First-principles data

NaPdAuO4 (Imma, No. 74) by r²SCAN => distance to the convex hull 87 meV/atom, atomisation energy per atom 3.49 eV atom⁻¹, density 6.98 g cm⁻³, ΔHf (incl. SOC) -0.647 eV atom⁻¹
SrCo4In2Ge4 (I-42m, No. 121) by r²SCAN => energy separation ΔE to the next valence band 0.00 eV
vacancy-ordered double perovskite cesium hexachlorotellurate by r2SCAN+rVV10 => average Bader volume of Cs 36.4 Å^3, average Bader volume of Te 16.8 Å^3, average Bader volume of Cl 31.5 Å^3
ordered PtTe1.5Se0.5 (C2/m, No. 12) by r2SCAN+rVV10 => density of states at the Fermi level with spin-orbit coupling 0.37 per eV per atom